Computed values

When HgPb₂I₄ (C2/m) is calculated with PBEsol, the mean electron mass is 0.31 electron masses.

We ran r2SCAN on AlPOTeSe₂ (P1) (remark: without LO-TO splitting) and found that its top optical phonon is 958 cm⁻¹.

We ran PET-OMat-S (machine-learned potential) on CdHgTe₂ (P4̄m2) and found that its mean lattice thermal conductivity at 300 K is 1.583 W/(m K), its lattice thermal conductivity across the c axis at 300 K is 1.678 W/(m K), its lattice thermal conductivity along the c axis at 300 K is 1.392 W/(m K) and its mean lattice thermal conductivity at 300 K with a single isotope of each element is 1.589 W/(m K).

When Ca₂In₄S₇O (R3m) is calculated with SevenNet-0+D3(BJ) (machine-learned potential), the highest zone-centre vibration of the computed cell is 383.2 cm⁻¹ and the energy of mixing from CaIn2O4 and CaIn2S4 in the Fd-3m structure is 49.16 meV/atom.

We ran PBEsol on Mg2CdSc6In3 (C2/m) (remark: doubtful: the cell and its end members may not have kept one structure) and found that its energy of mixing from MgSc2In and CdSc2In in the P4/mmm structure is 5.914 meV/atom.

When TlSbF₆ (C2/m) (-0.5% biaxial strain parallel to (001)) is calculated with PBEsol, the static permittivity is 7.5.

When TiSiO₄ (F4̄3m) is calculated with PBEsol, the energy of formation is -2.96 eV per atom.

When Li2HgSnSeTe3 (Cm) (+0.8% uniaxial strain along [010]) is calculated with DD-r²SCANH, the calculated band gap is 1.42 eV.

We ran PBEsol on Ba2Ta2O7 (Cmcm) (at 20 GPa) and found that its calculated smallest direct gap is 2.174 eV.

We ran HISS on YbNi₄Cd (F4̄3m) (-1% biaxial strain parallel to (111)) and found that its density of states within about 0.2 eV of the Fermi level is 0.474 states/eV per atom, its energy relative to the unstrained cell is 1.834 meV/atom and its mean in-plane stress, positive in tension is -2.236 GPa.

When Ag₂SeS (Cm) is calculated with HISS (remark: doubtful: it relaxed to a cell whose proportions differ from the given one's by over 8%), the calculated band gap is 0.00 eV.

We ran r2SCAN on Zn₂Cd₂Se₃Te (Pm) and found that its energy of formation is -0.68 eV per atom.

We ran PBEsol on Mg2Cd3ZnSe6 (P-4m2) and found that its hole mass (harmonic mean over directions) is 0.293 m_e, its shear modulus (Hill average) is 16.65 GPa, its Young's modulus (Hill average) is 45.14 GPa, its elastic constant C11 is 80.03 GPa and its elastic constant C12 is 30.94 GPa.

We ran PBEsol on AuAgCl₆ (P312) (+1.12% shear deformation between [0001] and [11̄00]) (remark: doubtful: the gap is so narrow that the bands may be crossed or inverted) and found that its calculated band gap is 0.06 eV.

When SrMoIr (P4/nmm) is calculated with HSE12s, the lowest optical phonon at the zone centre (negative if imaginary) is 85.40 cm⁻¹.

When Pd₃Cd₂ (I4/mmm) is calculated with HSE06, the energy of formation is -0.50 eV per atom.

When LiAg₂SbS₄ (I4̄) is calculated with HSE12s, the calculated band gap is 2.17 eV.

When Sr₂AgAs (R3̄m) is calculated with WC (remark: doubtful), the hole mass (harmonic mean over directions) is 0.580 m_e.

We ran HSE06 on Ca₂C (Fm3̄m) and found that its calculated smallest direct gap is 0.831 eV.

When In₅AlN₆ (P31m) is calculated with PBEsol, the lowest optical phonon at the zone centre (negative if imaginary) is 92.54 cm⁻¹, the mean lattice thermal conductivity at 300 K is 51.09 W/(m K), the lattice thermal conductivity across the c axis at 300 K is 48.74 W/(m K), the lattice thermal conductivity along the c axis at 300 K is 55.78 W/(m K) and the mean lattice thermal conductivity at 300 K with a single isotope of each element is 51.41 W/(m K).

When Rb2SnCl2I4 (C2/m) is calculated with PBEsol, the hole mass (harmonic mean over directions) is 0.788 m_e.

When Li₂ZnGeS₂Se₂ (C2) is calculated with PBEsol, the volume is 20.9 Å³ per atom.

We ran r2SCAN on Ba2LaTaO6 (C2/m) (at 5 GPa) and found that its volume is 15.6 Å³ per atom.

We ran LDA on GaIn₄BAs₆ (Cm) (remark: doubtful: it includes the strain energy of another functional's geometry) and found that its energy of formation is -0.04 eV per atom.